molybdenite (molybdenum disulfide) in No. 194, nearest-neighbor H$_\text{i}$–Cl$_\text{S}$ pair, 2H polytype, at the measured lattice, charge 0, Cs symmetry, atom: the defect's H, with 1 Mo and 1 Cl as neighbours by r2SCAN meta-GGA => Mo–H–Cl bond angle 157 deg